First-principles data

compound; space group; theory; remark; energy of mixing from Ba2MgMoO6 and Ca2MgMoO6 in the Fm-3m structure [meV/atom]
BaCaMgMoO₆; F4̄3m; LDA; doubtful: the cell and its end members may not have kept one structure; 18.37